First-principles data

- Ca-doped SrTiO3 perovskite (4 Ca replacing Sr per 8 f.u.), single SQS, (001) film under 0% biaxial strain, space group Pm, pseudocubic axes a ≤ b: PBEsol on r²SCAN+rVV10 geometries (remark: not checked against measurements; for one orientation of the dopants) average BEC of Sr along a 2.64 e, bb component of the Born effective charge tensor averaged over Sr sites 2.55 e, average c-axis Born charge of strontium 2.48 e, average BEC of Ca along a 2.46 e, bb component of the Born effective charge tensor averaged over Ca sites 2.54 e, average c-axis Born charge of calcium 2.59 e